Computed values

[r²SCAN] 1T-hafnium diselenide: Fröhlich coupling constant αh = 1.3, Fröhlich α for electrons = 1.3
[r²SCAN] wolframite-type gallium tantalate: Fröhlich coupling constant αh = 3.6, Fröhlich α for electrons = 2.2
[r²SCAN] CdCN₂ (cadmium cyanamide) (#166): Fröhlich coupling constant αh = 2.8, Fröhlich α for electrons = 2.2
[r²SCAN] lithiowodginite (LiO₈Ta₃): Fröhlich coupling constant αh = 3.6, Fröhlich α for electrons = 2.7
[r²SCAN] BaP₂SrZn (#36): Fröhlich coupling constant αh = 0.85, Fröhlich α for electrons = 0.80
[r²SCAN] Hf7ZrO16 (P1): Fröhlich coupling constant αh = 3.3, Fröhlich α for electrons = 3.6
[r²SCAN] IrSb3 (Im-3): Fröhlich coupling constant αh = 0.066, Fröhlich α for electrons = 0.11
[r²SCAN] Sr2GeO4 (P21/c): Fröhlich α for electrons = 2.5
[r²SCAN] Ga4As3P (P-43m): Fröhlich coupling constant αh = 0.16, Fröhlich α for electrons = 0.070
[r²SCAN] 3R-copper scandium oxide: Fröhlich coupling constant αh = 2.1, Fröhlich α for electrons = 1.2
[r²SCAN] HgSe₂Zn (#31): Fröhlich coupling constant αh = 0.79, Fröhlich α for electrons = 0.29
[r²SCAN] Li2In2SiS6 (Cc): Fröhlich coupling constant αh = 2.3, Fröhlich α for electrons = 1.4